compound, symmetry, functional, remark, ω_max(Γ) [cm-1]
Ga₅In₃N₈, P3m1, DFT-PBEsol, without LO-TO splitting, 706
MgAg₂Te₂, P3̄m1, DFT (LDA), without LO-TO splitting, 203